CuAl (space group Pnma) by DFT-r2SCAN → resistivity times mean free path along worst axis 13.4 ×10⁻¹⁶ Ω m²
Cu3 Hf3 Ni2 (space group P-62m) by DFT-r2SCAN → resistivity times mean free path along worst axis 21.3 ×10⁻¹⁶ Ω m²
Ge2 Ir1 La1 Pt1 (space group P4/nmm) by DFT-r2SCAN → resistivity times mean free path along worst axis 84.1 ×10⁻¹⁶ Ω m²
Ag1 Bi4 Pd15 (space group P4/mmm) by DFT-r2SCAN → resistivity times mean free path along worst axis 60.9 ×10⁻¹⁶ Ω m²
Sb3 Sr1 Te6 (space group P2_1/m) by r2SCAN+rVV10 → resistivity times mean free path along worst axis 214 ×10⁻¹⁶ Ω m²
Sc3MgPd4 (space group I4/mmm) by DFT-r2SCAN → resistivity times mean free path along worst axis 10.3 ×10⁻¹⁶ Ω m²
La1 Ru1 Zn2 (space group P2_1/m) by DFT-r2SCAN → resistivity times mean free path along worst axis 21.0 ×10⁻¹⁶ Ω m²
Pd3SnSb (space group Cm) by DFT-r2SCAN → resistivity times mean free path along worst axis 20.7 ×10⁻¹⁶ Ω m²
Al4 Au7 Y3 (space group C2/m) by DFT-r2SCAN → resistivity times mean free path along worst axis 29.2 ×10⁻¹⁶ Ω m²
Au1 Ir2 Ti3 (space group P4/mmm) by DFT-r2SCAN → resistivity times mean free path along worst axis 17.7 ×10⁻¹⁶ Ω m², spin polarisation of current -2 %
Pt2 Ru1 V2 (space group C2/m) by DFT-r2SCAN → resistivity times mean free path along worst axis 25.0 ×10⁻¹⁶ Ω m²
TiRh6Ge (space group P4/mmm) by DFT-r2SCAN → resistivity times mean free path along worst axis 13.4 ×10⁻¹⁶ Ω m²
Ca2 Pt3 Si4 V1 (space group P-4m2) by DFT-r2SCAN → resistivity times mean free path along worst axis 70.6 ×10⁻¹⁶ Ω m²
Ca1 Hf1 Ir2 (space group P4/mmm) by DFT-r2SCAN → resistivity times mean free path along worst axis 17.9 ×10⁻¹⁶ Ω m²
Al1 V7 (space group Cmmm) by DFT-r2SCAN → resistivity times mean free path along worst axis 16.1 ×10⁻¹⁶ Ω m², spin polarisation of current 15 %
B1 Pd1 Pt3 Sr1 (space group P6/mmm) by DFT-r2SCAN → resistivity times mean free path along worst axis 17.9 ×10⁻¹⁶ Ω m²